Calculated properties

| crystal | space group | case | theory | remark | result |
|---|---|---|---|---|---|
| N_O defect near the Al₂O₃-on-GaN(0001) interface | - | 2.7 Å into amorphous Al₂O₃ from interface 1 (Ga face, (0001), of GaN), site bonded to 3 Al | DFT-HSE06 | one site in one model; includes a wider rearrangement of the stack; not converged with the cell's size; this method missed its lab check | U_eff = E(q+1) + E(q−1) − 2E(q) at q = 0 1.21 eV |
| HfS₂-supported PtSSe layer (Se-Pt-S bottom to top) in AbC BcA registry | - | stacking order: bottom → top, anions: uppercase, in-plane lattices: strained to match | DFT (LDA) | not checked against measurements | valence band maximum with respect to the top-surface vacuum level -6.509 eV; CB edge position vs. top vacuum level -6.026 eV |
| CuAu-ordered GaAlAs₂ | P4̄m2 | Sr_Ga defect, atomically ordered alloy | DFT-HSE06 | a lower state may be missing; a further charge may be stable; not checked against measurements | highest stable charge state 1 e; lowest stable defect charge state -1 e |
| ZrSiO4 | I41/amd | Al on Si's site next to F on O's site, charge -1, spin 1/2, about Cs symmetry, nucleus: O with 1 Si at 1.61 Å and 2 Zr at 2.16 to 2.19 Å, 2.16 Å from the atom with the most spin | DFT-HSE06 | the sign means little, as η is near 1 | electric quadrupole interaction constant eQV_zz/h of O-17 -2.81 MHz; η 0.95 |
| bare α-quartz SiO2(0001), closed by siloxane bridges | - | band of the Si-N stretch of N bonded to two C and Si (mixed with the symmetric N-C stretch of CH3 bonded to N; motion of the slab's own bonds; one mode per cell) at the reacting site after the step SiMe3(NMe2) → SiMe3* + NMe2*, 1.4 nm² cell | DFT-PBEsol | not checked against measurements; the product may have lower forms; less sure, as it couples to atoms that were held; rough, from few k-points | in-plane IR intensity per cell (x + y) 30 km/mol |
| SiIOC(CH3)(CHC(CH3)(O)) adsorbed on Sc/Si-terminated ScSi(010) (axes c < a < b) | - | - | rev-vdW-DF2 | some starts fell apart, so it may be short-lived | adsorbate net charge from Bader charge analysis -1.92 e; adsorbate-induced work function change, one adsorbate per 1.16 nm² 0.65 eV; highest-frequency harmonic mode of the adsorbate 3052 cm^-1 |
| the first transition state in the aqueous cleavage of the Sc-O bond of ScF2(H2O)-OSc(OH)2(H2O) (a cluster model of Sc2O3) by H2O2 (keeping its O-O bond) | - | 3 further explicit waters, etchant at 1 mol/L, a path on which the metal first binds the new group; at this point: Sc-O forms | B3LYP-D4/C-PCM | - | interatomic distance r(Sc-O) for the bond to the departing group 2.098 Å; imaginary-mode frequency ν_i (magnitude) 102 cm^-1; interatomic distance r(Sc-O) for the developing bond 2.844 Å; angle between the forming bond and the leaving-group bond 73 ° |
| clean Ir(111) single-crystal surface | - | ordered monolayer of the amine C6H7N (R-NH2 → RNH2*, R = phenyl), 3.93 molecules per square nanometre, with 2 in the computational cell | rev-vdW-DF2 | this kind of calculation missed its lab check; such tilts were far too large | mean tilt angle θ of the tails relative to the surface normal 46 ° |